First-principles data

formula & symmetry & theory & remark & energy of mixing from TiPdIn and TiPtIn in the P-62m structure [meV/atom] \\
\hline
Ti3PdPt2In3 & P-6 & AM05 & doubtful: it includes the strain energy of another functional's geometry & 14.36 \\